Compound & Symmetry & Case & Theory & Remark & Result \\
\hline
In2Mg6Rh & #157 & point defect Cd_In, 1 in 12 & rev-vdW-DF2 & doubtful & DOS within ~0.4 eV of E_F 0.378 states/eV per atom \\
tetragonal AsCu3S4 & - & point defect I_S, 1 in 16 & r²SCAN & - & lattice parameter a 5.287 Å; c lattice constant 10.73 Å; mean distance between the dopant and its 4 nearest neighbours 2.715 Å; ΔV/V (per-atom volumes) 3.427 % \\
Cr4V5Zn & #123 & (101)-oriented surface, 11.4 Å film & r2SCAN+rVV10 & - & calculated band-gap energy 0.0 eV \\
Pb3Sn3S4Se2 & P-1 & Al substituting for Sn (next to 3 S and 3 Se), 1 in 9 & r²SCAN & doubtful: the cells may differ in a second way, such as a distortion that only some of them made, so their differences needn't come from the stated change & substitution energy E_sub -0.6 eV \\
Ag2Cr2S6Si & #12 & - & WC & not the ground state & magnetization M 0.5 μB per atom \\
NiSn3 & #176 & - & GGA-PBEsol & - & ΔE_f -0.1 eV atom⁻¹ \\
Cu4In2SbSn & #6 & - & HSEsol+SOC & - & DOS within ~0.4 eV of E_F 0.271 states/eV per atom \\
Fe2V3 & #123 & (110)-oriented surface, 4.1 Å film & SevenNet-0 (machine-learned potential) & - & surface energy σ 2.5 J/m2 \\
GaHfMgRh & #216 & - & MS0 & - & volume 17 Å3/atom \\
CuH3NCl & I213 & neutral N-on-Cl antisite, 48-atom cell, from the pure elements & PET-OMat-S (machine-learned potential) & - & E_f 5.6 eV \\
Ir & I4/mmm & Sc substituting for Ir, 1 in 36 & rev-vdW-DF2 & doubtful: it includes the strain energy of another functional's geometry & substitution energy E_sub -2.2 eV \\
BaLaSb & I4/mmm & Bi substituting for Sb, 1 in 10 & r2SCAN+SOC & - & DOS within ~0.4 eV of E_F 1.056 states/eV per atom \\
Bi4PdRh & #123 & (101)-oriented surface, 15.4 Å film & r2SCAN+SOC & - & work function 4.2 eV \\
Cd6S5Se & #5 & neutral point defect V_S (site 2 of 3), 36-atom cell & HSE & - & calculated max. energy gap near E_F 2.261 eV; calculated gap between the highest occupied and lowest unoccupied levels 2.261 eV \\
NTaW & #129 & - & r2SCAN-L & - & calculated band-gap energy 0.0 eV \\
HfPd6Ti & #123 & - & SCAN & - & DOS within ~0.4 eV of E_F 0.620 states/eV per atom \\
MnSi4Sn2V2 & #5 & - & GGA-PBEsol & - & magnetization M 0.1 μB per atom \\
Ga2IrRuSr & #119 & - & r²SCAN & doubtful: the average over energy may be far from the value at the Fermi level itself, and can even change the other way & DOS within ~0.4 eV of E_F 0.726 states/eV per atom \\
Mg3La3Pt2Pd & P-62m & (10-10) surface, 19.8 Å film & r2SCAN+SOC & - & surface energy σ 1.1 J/m2 \\
Rb2NaRuF6 & Fm-3m & (110) surface, 6.0 Å film & SevenNet-0 (machine-learned potential) & - & surface energy σ 0.4 J/m2 \\
magnesium carbodiimide & #166 & point defect Na_Mg, 1 in 16 & MACE-MPA-0 (machine-learned potential) & - & substitution energy E_sub 1.7 eV \\
VMo2 & Cmcm & (010) surface, 19.5 Å film & r2SCAN+D3(BJ) & - & surface energy σ 3.6 J/m2 \\
Al2AsP & #187 & (11-20)-oriented surface, 5.5 Å film & MVS & - & conduction band minimum below the vacuum level 5.8 eV \\
C6Hf3NbTa2 & #156 & point defect Ti_Hf (site 2 of 3), 1 in 9 & r²SCAN & - & lattice parameter a 3.207 Å; c lattice constant 15.71 Å; mean distance between the dopant and its 6 nearest neighbours 2.250 Å; ΔV/V (per-atom volumes) -0.969 % \\